With DFT (PBEsol), we obtain for Zr3Ti6CN2 [C2/m, No. 12] (+2.4% (001) biaxial strain) an electronic density of states near the Fermi level (within about 0.4 eV) of 0.740 states/eV per atom, a total energy per atom referenced to zero strain of 14.17 meV/atom and an average in-plane stress (tensile positive) of 6.160 GPa.